Y2RuFe3 (No. 194) by vdW-DF2 → average DOS within approximately ±0.4 eV of the Fermi level 1.129 states/eV per atom, spin polarization near the Fermi level -20.05 %, maximum spin magnetic moment on a single atom 1.474 μB